Simulation summary

Compound, Symmetry, System, Method, Remark, Result
KGaSiS4, C2, -, SevenNet-l3i5 (machine-learned potential), -, heat of formation -0.85 eV per atom
ordered HgSe₀.₁₂₅Te₀.₈₇₅, Pmm2, "biaxial ε_∥ = -1.2%, (001) plane", DFT (r2SCAN), -, distance from tellurium to the furthest atom in its first coordination sphere 2.853 Å; relative change in the (001) interplanar spacing 1.689 %
BaKBiTe₃, P2₁/m, -, PET-MAD-S 1.6 (machine-learned potential), -, V/N 39.8 Å³/atom
MnPt₄Ni₄, I4/mmm, -, PET-OMat-S (machine-learned potential), -, G_VRH 72.99 GPa; E_Hill 193.1 GPa; second-order elastic constant C11 291.5 GPa; second-order elastic constant C12 104.0 GPa; second-order elastic constant C13 151.2 GPa; second-order elastic constant C33 241.3 GPa
Zn2PN3, Cmc21, -, DFT (r2SCAN), doubtful, heat of formation -0.59 eV per atom
LaMnIn₅, P4/mmm, -, rMS-RPBEl, -, density of electronic states g(E) within roughly 0.2 eV on either side of the Fermi level 0.542 states/eV per atom; degree of spin polarisation around E_F -17.08 %; maximum spin magnetic moment on a single atom 3.368 μB
VPtSe₂Te₂, P3̄m1, lattice parameters set to TaPtSe₂Te₂ values, PBEsol+SOC, -, density of electronic states g(E) within roughly 0.2 eV on either side of the Fermi level 0.516 states/eV per atom; maximum spin magnetic moment on a single atom 1.240 μB; maximum on-site orbital magnetic moment (absolute value) 0.040 μB
CdZn₆S₇, R3m, -, hybrid DFT (HSE06), -, calculated E_g (direct) 2.766 eV
Pd₂CuIn, Fm3̄m, -, SevenNet-l3i5 (machine-learned potential), -, V/N 15.8 Å³/atom
MnCoZn₂, P4/mmm, -, hybrid DFT (HSE06), doubtful, heat of formation -0.13 eV per atom
Cs₃RhO₄, I4/mmm, -, DFT-PBEsol, -, V/N 21.6 Å³/atom
ordered CdHf₀.₅Ti₀.₅O₃, R3, "+3% strain along [0001], no Poisson relaxation", N12, -, calculated E_g (direct) 3.094 eV
MnPtS₂, R3̄m, -, DFT-PBEsol, -, density of electronic states g(E) within roughly 0.2 eV on either side of the Fermi level 0.420 states/eV per atom; mean Fermi velocity ⟨v_F⟩ 4.175 10⁵ m/s; degree of spin polarisation around E_F 37.50 %; maximum spin magnetic moment on a single atom 1.860 μB; local orbital moment on the most magnetic species 0.017 μB
MnN, I4/mmm, "biaxial ε_∥ = +1%, (001) plane", DFT-PBEsol, -, V/N 8.7 Å³/atom
beta1-Cu₃Al, Fm3̄m, uniaxial [111] strain of +0.5%, DFT (r2SCAN), -, density of electronic states g(E) within roughly 0.2 eV on either side of the Fermi level 0.255 states/eV per atom; mean Fermi velocity ⟨v_F⟩ 12.29 10⁵ m/s; strain energy 0.216 meV atom⁻¹; axial stress under uniaxial loading (tensile positive) 1.371 GPa
WSSe, Pm, uniaxial [001] strain of +0.75%, rev-vdW-DF2, -, V/N 19.5 Å³/atom
H₄NiO₂F₂, C2/m, -, r2SCAN+SOC, -, maximum spin magnetic moment on a single atom 1.751 μB; maximum on-site orbital magnetic moment (absolute value) 0.086 μB
CaBNO₅, P3₁21, -, mTASK, -, electron band mass 1.61 m0
U₂Pt₂In, P4/mbm, -, hybrid DFT (HSE06), not the ground state, net spin moment 0.92 μB per atom
Sr₂CaNSb, Imma, -, DFT-PBEsol, -, heat of formation -1.05 eV per atom
Ga2STe2, Imm2, -, PET-OMAD-S+D3(BJ) (machine-learned potential), -, V/N 25.9 Å³/atom
C5H3Cl2HgI2P, C2/c, -, r2SCAN+D3(BJ)+SOC, -, V/N 21.0 Å³/atom
TiSnS₂Se₂, C2/m, -, DFT (LDA), -, density of electronic states g(E) within roughly 0.2 eV on either side of the Fermi level 0.241 states/eV per atom
ordered Sr₀.₅Ca₀.₅PdAl₂Si, C2, "biaxial ε_∥ = +1.2%, (100) plane", hybrid DFT (HSE06), -, V/N 19.3 Å³/atom
CaBeP2Te3Se3, P1, -, HSE06+D3, -, calculated E_g (direct) 1.765 eV
Ca₂Ni₄AgBi₃, P4̄m2, -, DFT (r2SCAN), -, V/N 20.5 Å³/atom
BaGe₃O₄, P6̄2c, -, hybrid DFT (HSE06), doubtful: it includes the strain energy of another functional's geometry, heat of formation -1.73 eV per atom
Ca₂Ga₂O₅, Ima2, uniaxial [010] strain of -1.2%, hybrid DFT (HSE06), -, calculated bandgap 4.04 eV
BaSr₂Ti₃O₉, P3̄m1, "biaxially strained by +2.4% in the (0001) plane, cell otherwise fixed", DFT-PBEsol, -, direction-averaged hole mass m_h (harmonic mean) 1.216 m0; strain energy 17.42 meV atom⁻¹; ⟨σ_∥⟩ (tension positive) 9.524 GPa
Zn4ScGaO7, P63/mmc, -, MACE-MPA-0+D3(BJ) (machine-learned potential), -, V/N 11.8 Å³/atom
Li₉Mg₂CdO₃, P3̄m1, lattice parameters set to Li₉Mg₂CoO₃ values, hybrid DFT (HSE06), -, calculated bandgap 0.00 eV
Co₉ZnGa₂, P4/mmm, P = 12 GPa, PBEsol+SOC, -, density of electronic states g(E) within roughly 0.4 eV on either side of the Fermi level 1.435 states/eV per atom; maximum spin magnetic moment on a single atom 1.504 μB; maximum on-site orbital magnetic moment (absolute value) 0.107 μB